First-principles data

Compound & System & Theory & Remark & Defect level above the InAs VBM for a change of charge from +4 to +3 with atoms frozen in the initial-state geometry [eV] & Ionic relaxation energy in charge state +3 after a vertical transition from charge state +4 [eV] & Defect level above the InAs VBM for a change of charge from +3 to +4 with atoms frozen in the initial-state geometry [eV] & Ionic relaxation energy in charge state +4 after a vertical transition from charge state +3 [eV] & Mass-weighted atomic displacement on charge capture or emission, ΔQ (+4/+3) [amu^½ Å] \\
\hline
In_As point defect near the HfO$_{2}$/In-terminated InAs(001) heterointerface & 5.0 Å into the InAs from interface 2, the lower cation-terminated (001) face of InAs against HfO2, at a site bonded to 4 In & DFT-HSE06 & one site in one model; a metastable level; includes a wider rearrangement of the stack; its depth differs with its charge; this method missed its lab check; includes rebonding & 0.55 & 0.47 & -0.39 & 0.47 & 7.6 \\